Computed values

Mn solute at the Σ9(221)[1$\bar{1}$0] STGB in fcc Ir, solute at the Ir site with the most free volume, 1 atom per 0.89 nm² / r²SCAN (remark: this method missed its lab check) / segregation energy from a substitutional site in bulk Ir (negative if bound): -0.07 eV